Task: estimate the PBEsol result for the (010) surface of InGa5P6 [Cm] (5.8 Å film).
Answer: electron affinity 5.13 eV

Task: estimate the rev-vdW-DF2 result for the monoclinic ordered Sc0.5Al0.5N(010) surface [Cm, no. 8] (15.4 Å film).
Answer: electron affinity 2.27 eV

Task: estimate the rev-vdW-DF2 result for a nanosheet of MoO3-II (1 layer).
Answer: electron affinity 7.02 eV
Measurements on MoO3 (Pnma) find an electron affinity of 6.4 eV.

Q: What does PBEsol give for the wurtzite HgTe(10-10) surface (4.0 Å film)?
A: The electron affinity is 4.03 eV.
As measured, HgTe (F-43m) has an electron affinity of 5.5 eV.

Task: estimate the LAK result for a film, in (11-20) orientation, of RbSrCO3F (about 8 Å thick).
Answer: electron affinity 1.60 eV

Q: What does HSE06 give for the trigonal ordered Hg0.5Zn0.5Se(11-20) surface [P3m1, no. 156] (8.3 Å film)?
A: The electron affinity is 4.07 eV.

Task: estimate the r2SCAN result for the tetragonal PNbS4(100) surface [I-4, no. 82] (11.3 Å film) (remark: doubtful: the cells may differ in a second way, such as a distortion that only some of them made, so their differences needn't come from the stated change).
Answer: electron affinity 5.47 eV

Task: estimate the r2SCAN+D3(BJ) result for a sheet of InGaSe2 [P3m1] (4 layers).
Answer: electron affinity 4.64 eV

Task: estimate the PBE+D3 result for a P_{C} center in a sheet of C (3.12% P).
Answer: electron affinity 4.27 eV

Task: estimate the PBEsol result for a film, in (100) orientation, of ordered Hf0.5Ti0.5O2 (about 12 Å thick (on the ordered crystal's own axes), with Se for the outermost O).
Answer: electron affinity 4.71 eV

Q: What does PBEsol give for the trigonal In2CS(11-20) surface [P3m1, no. 156] (3.8 Å film)?
A: The electron affinity is 4.08 eV.

Q: What does HSEsol give for the (11-20) surface of In2AlP2As [P3m1] (4.1 Å film)?
A: The electron affinity is 3.47 eV.

Task: estimate the PBE+D3(BJ) result for the (11-20) surface of wurtzite CdTe [P63mc] (4.7 Å film).
Answer: electron affinity 3.37 eV
In the lab, CdTe (zinc blende, F-43m) shows an electron affinity of 4.28 eV (300 K).

Q: What does PBEsol+D3 give for the trigonal LiAlS2(11-20) surface [P3m1, no. 156] (7.5 Å film)?
A: The electron affinity is 3.39 eV.

Task: estimate the HSE06 result for the wurtzite BP(10-10) surface (16.5 Å film).
Answer: electron affinity 4.17 eV

Q: What does PBE give for a sheet of Sn2ZrPtS8?
A: The electron affinity is 5.31 eV.

Task: estimate the RPBE result for the (100) surface of Mg5ZnO6 [C2/m] (6.3 Å film).
Answer: electron affinity 1.33 eV

Q: What does PW91 give for the (11-20) surface of BiP [R3m] (6.1 Å film)?
A: The electron affinity is 4.30 eV.

Q: What does PBE give for the cubic Na3SbSe4(001) surface [I-43m, no. 217] (7.4 Å film)?
A: The electron affinity is 4.30 eV.

Q: What does PBE give for a nanosheet of ordered In0.5Ga0.5S0.5Te0.5 (remark: doubtful)?
A: The electron affinity is 3.85 eV.

Task: estimate the revPBE result for the orthorhombic Ta2O5(010) surface [Cmmm, no. 65] (19.7 Å film).
Answer: electron affinity 4.34 eV
When Ta2O5 (phase not stated) is measured, the electron affinity is 3.2 eV.

Q: What does PBE+U give for the (11-20) surface of O3-NaCoO2 [R-3m] (7.2 Å film)?
A: The electron affinity is 2.73 eV.

Task: estimate the PBEsol result for the (11-20) surface of LiScTe2 [R3m] (6.9 Å film).
Answer: electron affinity 4.17 eV

Q: What does PBE+rVV10L give for the rhombohedral BeGeAs2(11-20) surface [R3m, no. 160] (7.6 Å film)?
A: The electron affinity is 4.74 eV.